Calculated properties

With r²SCAN, we obtain for MgY₂Zn₂Cd₂ (C2/m, #12) a mean Zn–neighbor distance (5 nearest neighbors) of 2.702 Å and a mean Cd–neighbor distance (5 nearest neighbors) of 2.879 Å.